Pt3Ni3Mg2 (Pmmm) by optB86b-vdW+SOC -> net magnetization 0.22 μB per atom
hexagonal Cu₅Ta (P-62m) by BEEF-vdW -> electronic DOS in a window of about ±0.2 eV centered on the Fermi energy 0.463 states/eV per atom
triclinic C₁₆H₄F₁₀N₄ (P-1), at 2 GPa by r2SCAN+rVV10 -> average electron effective mass 2.37 m0
monoclinic ordered La₄BiTe₂Se₀.₅S₀.₅ (C2/m) by PET-OMat-S (machine-learned potential) -> polycrystalline shear modulus in the Voigt-Reuss-Hill approximation 25.01 GPa, modulus of elasticity (Hill average) 65.19 GPa, polycrystalline Poisson's ratio ν (Hill average) 0.303, aggregate compressional wave velocity V_P 3.622 km s⁻¹, v_t (polycrystal) 1.925 km s⁻¹, Θ_D (elastic) 199.5 K
monoclinic IrSbTe (P2₁/c) by r²SCAN (remark: doubtful: two programs disagree under PBEsol) -> heat of formation -0.50 eV/atom
orthorhombic Ga₂InBP₄ (Imm2) by PBEsol -> volume per atom 19.0 A^3/atom
rhombohedral WAg₂Br₆ (R-3) by r²SCAN -> optical reflectance for 589 nm light 18.59 %, real part of the complex refractive index at 589 nm 2.236, Im(ñ) at 589 nm 0.718, real part of the complex refractive index at 193 nm 2.253, Im(ñ) at 193 nm 0.875
orthorhombic ordered Ta₁.₅Nb₀.₅WPt (Pmm2) by LDA -> electronic DOS in a window of about ±0.2 eV centered on the Fermi energy 0.790 states/eV per atom